First-principles data

oxygen vacancy with incorporated hydrogen near the interface between amorphous Al2O3 and the amorphous SiO2 beneath it, 1.2 Å into the amorphous Al2O3 from interface 1 by hybrid DFT (HSE06) (remark: one site in one model; a metastable level; the glass itself may hold the carrier; the passivant doesn't stay bonded at the defect; its depth differs with its charge; this method missed its lab check) => Fermi level above the amorphous Al2O3 VBM at which charge states +2 and +1 have equal formation energy 0.75 eV